Simulation summary

[r2SCAN+rVV10 with HSE06 band edges] InSbS3(001)/cubic Pr2O3(110) interface (remark: 4f levels left out): valence band offset Ev(InSbS3) − Ev(Pr2O3) = 0.57 eV, conduction band offset Ec(InSbS3) − Ec(Pr2O3) = -2.32 eV
[r2SCAN+rVV10] Cmcm CaAg(111) on I4/mmm Ba2PbO4(001): shortest nearest-neighbor distance across the interface = 2.07 angstrom, interface dipole = 0.84 eV